Calculated properties

compound	functional	remark	hopping diffusion barrier in the easiest direction [eV]	barrier for exchange with a surface atom [eV]
single Pt adatom on the Cu(100) surface	RPBE	the same calculation in r2SCAN+rVV10 missed its lab check on barriers	0.913	0.709